Simulation summary

| compound | system | functional | result |
|---|---|---|---|
| the gas-phase oxidative addition Ru(C6H6) + NH3 → RuH(C6H6)(NH2) | - | ωB97X-D3(BJ) | interatomic distance of the former N–H bond in the product 2.36 angstrom; Mayer bond order of the broken N-H bond in the product 0.07; r(Ru–N) for the bond formed in the product 1.89 angstrom; Mayer bond order between the newly bonded Ru and N atoms in the product 1.05; r(Ru–H) for the bond formed in the product 1.61 angstrom; Mayer bond order between the newly bonded Ru and H atoms in the product 0.89 |
| transition state of the gas-phase oxidative addition Rh(C2H4)Cp + NH3 → RhH(C2H4)(NH2)Cp | on the singlet potential energy surface | ωB97X-D3(BJ) | breaking N–H bond length 1.57 angstrom; Mayer bond index of the breaking N···H bond 0.38; Rh···N separation in the nascent bond 2.08 angstrom; forming-bond Rh-N Mayer BO 0.56; Rh···H separation in the nascent bond 1.55 angstrom; forming-bond Rh-H Mayer BO 0.59 |
| gas-phase oxidative addition Ru(PhEt) + NH3 → RuH(PhEt)(NH2) | PhEt: ethylbenzene | ωB97X-D3(BJ) | N–H interatomic distance for the bond undergoing reaction in the second reactant 1.01 angstrom; Mayer bond order of the reacting N-H bond in the second reactant 1.00; net atomic charge of N in the second reactant from Hirshfeld analysis -0.33 e |
| the reactant complex of the gas-phase oxidative addition RuCl4 + NH3 → RuH(NH2)Cl4 | singlet | ωB97X-D3(BJ) | length of the N–H bond that is cleaved in the reaction 1.02 angstrom; Mayer bond order of the reaction's scissile N–H bond 0.97; Ru-N bond distance (bond that forms during the reaction) 2.16 angstrom; bond order (Mayer) of the Ru–N bond formed on going from reactants to products 0.48; Ru-H bond distance (bond that forms during the reaction) 2.69 angstrom; bond order (Mayer) of the Ru–H bond formed on going from reactants to products 0.00 |
| pre-reaction complex of the gas-phase oxidative addition PtCl2(CO) + NH3 → PtH(NH2)Cl2(CO) | multiplicity = 1 | ωB97X-D3(BJ) | length of the N–H bond that is cleaved in the reaction 1.02 angstrom; Mayer bond order of the reaction's scissile N–H bond 0.96; Pt-N bond distance (bond that forms during the reaction) 2.08 angstrom; bond order (Mayer) of the Pt–N bond formed on going from reactants to products 0.54; Pt-H bond distance (bond that forms during the reaction) 2.60 angstrom; bond order (Mayer) of the Pt–H bond formed on going from reactants to products 0.00 |
| TS of the oxidative addition RhCl(PF3)2(g) + NH3(g) → RhH(NH2)Cl(PF3)2(g) | on the singlet potential energy surface | ωB97X-D3(BJ) | breaking N–H bond length 1.77 angstrom; Mayer bond index of the breaking N···H bond 0.31; Rh···N separation in the nascent bond 1.98 angstrom; forming-bond Rh-N Mayer BO 0.80; Rh···H separation in the nascent bond 1.55 angstrom; forming-bond Rh-H Mayer BO 0.70 |
| the transition state of the gas-phase oxidative addition Ru(PhEt) + NH3 → RuH(PhEt)(NH2) | singlet path; PhEt: ethylbenzene | ωB97X-D3(BJ) | breaking N–H bond length 1.36 angstrom; Mayer bond index of the breaking N···H bond 0.46; Ru···N separation in the nascent bond 2.03 angstrom; forming-bond Ru-N Mayer BO 0.48; Ru···H separation in the nascent bond 1.66 angstrom; forming-bond Ru-H Mayer BO 0.55 |